Calculated properties

When the O–H complex (O_i–H_i) in cubic In2O3 (charge 0, spin 1/2, about C1 symmetry, nucleus: In with 7 O at 2.16 to 2.39 Å and 1 H at 2.43 Å, 2.18 Å from the atom with the most spin) is calculated with PBEsol on HSE06 geometries (remark: this charge is never the stable one), the quadrupole coupling eQVzz/h of ¹¹⁵In is 91.2 MHz and the net spin on the atom (in its Voronoi cell) is -0.001 electrons.